Simulation summary

Crystal  Symmetry  Functional  Result
MnTiS3  R-3  r2SCAN meta-GGA  electron mass (in the ab plane) 1.8 m_e; electron mass (along c) 2.1 m_e
Sr3Ni6Sb4As2  Immm  r2SCAN meta-GGA  resistivity times mean free path along worst axis 32.5 ×10⁻¹⁶ Ω m²
CsNiInF6  Imma  r²SCAN+U shifted to the HSE06 gap  onset of direct absorption at 1 per μm 5.73 eV; calculated onset above band gap 0.90 eV; onset of direct absorption at 10 per μm 7.55 eV; direct absorption at 589 nm 0.00 per μm; efficiency of an ideal solar cell 0.5 μm thick by direct absorption 0.0 %
Pt7Ag4  C2/m  r2SCAN meta-GGA  states at Fermi level with spin-orbit coupling 0.77 per eV per atom
Y2Fe2B2C  C2/m  r2SCAN meta-GGA  states at the Fermi level 0.32 per eV per atom
CaRh5Sb2  Immm  r2SCAN meta-GGA  electrons per atom (filled shells, Rh 4d) 8.5; band centre from the Fermi level (filled shells, Rh 4d) -2.30 eV; electrons per atom (filled shells, Sb 5s) 1.5; band centre from the Fermi level (filled shells, Sb 5s) -10.48 eV; electrons per atom (filled shells, Sb 5p) 3.3; band centre from the Fermi level (filled shells, Sb 5p) -4.40 eV
Rb4NpPu3O12  I4/mmm  r²SCAN+U  electrons per atom (filled shells, Rb 4p) 5.9; band centre from the valence band top (filled shells, Rb 4p) -9.07 eV; electrons per atom (filled shells, Np 6d) 1.7; band centre from the valence band top (filled shells, Np 6d) -3.20 eV; electrons per atom (filled shells, Np 5f) 3.5; band centre from the valence band top (filled shells, Np 5f) -1.68 eV
GaRuO4  P21/c  r2SCAN meta-GGA  distance to the next valence band of its spin 0.00 eV